Formula  System  Functional  Remark  Result
isolated neutral Cl–Cr diatomic system  lowest electronic state found, relative to the separate atoms  scalar-relativistic Hartree-Fock  not checked against measurements  interaction energy (0.5 Å apart) 849.5 eV; interaction energy (0.6 Å apart) 502.1 eV; interaction energy (0.7 Å apart) 304.5 eV; interaction energy (0.8 Å apart) 182.7 eV; interaction energy (0.9 Å apart) 113.4 eV; interaction energy (1 Å apart) 73.64 eV
isolated neutral Kr–Sr diatomic system  lowest electronic state found, relative to the separate atoms  scalar-relativistic LDA  not checked against measurements  interaction energy (3.5 Å apart) 0.005 eV; interaction energy (3.75 Å apart) -0.028 eV; interaction energy (4 Å apart) -0.044 eV
isolated neutral Br–Zr diatomic system  lowest electronic state found, relative to the separate atoms  scalar-relativistic Hartree-Fock  not checked against measurements  interaction energy (2.2 Å apart) -2.228 eV
isolated neutral Ne–Ge diatomic system  lowest electronic state found, relative to the separate atoms  scalar-relativistic r2SCAN  not checked against measurements  interaction energy (1.6 Å apart) 3.200 eV; interaction energy (1.8 Å apart) 1.415 eV; interaction energy (2 Å apart) 0.615 eV; interaction energy (2.2 Å apart) 0.249 eV; interaction energy (2.4 Å apart) 0.086 eV; interaction energy (2.6 Å apart) 0.016 eV
isolated neutral Al–Sc diatomic system  lowest electronic state found, relative to the separate atoms  scalar-relativistic Hartree-Fock  not checked against measurements  interaction energy (0.45 Å apart) 864.7 eV; interaction energy (0.5 Å apart) 639.2 eV; interaction energy (0.6 Å apart) 377.9 eV; interaction energy (0.7 Å apart) 244.9 eV; interaction energy (0.8 Å apart) 168.7 eV; interaction energy (0.9 Å apart) 116.5 eV
isolated neutral Tc–Cd diatomic system  lowest electronic state found, relative to the separate atoms  scalar-relativistic MP2  not checked against measurements  interaction energy (1.5 Å apart) 29.30 eV; interaction energy (1.6 Å apart) 19.58 eV; interaction energy (1.8 Å apart) 9.064 eV; interaction energy (2 Å apart) 3.785 eV; interaction energy (2.2 Å apart) 1.369 eV; interaction energy (2.4 Å apart) 0.355 eV
isolated neutral F–Cs diatomic system  lowest electronic state found, relative to the separate atoms  scalar-relativistic r2SCAN  not checked against measurements  interaction energy (0.2 Å apart) 8861.4 eV; interaction energy (0.25 Å apart) 5456.4 eV; interaction energy (0.3 Å apart) 3613.4 eV; interaction energy (0.35 Å apart) 2520.3 eV; interaction energy (0.4 Å apart) 1799.4 eV; interaction energy (0.45 Å apart) 1301.0 eV
isolated Ti⁰–Ti⁰ atom pair  lowest electronic state found, relative to the separate atoms  scalar-relativistic r2SCAN  not checked against measurements; r2SCAN's free Ti atom has a configuration that isn't the lowest in CCSD(T)  interaction energy (0.8 Å apart) 167.6 eV; interaction energy (0.9 Å apart) 104.6 eV; interaction energy (1 Å apart) 63.79 eV; interaction energy (1.1 Å apart) 38.44 eV; interaction energy (1.2 Å apart) 22.39 eV; interaction energy (1.3 Å apart) 12.17 eV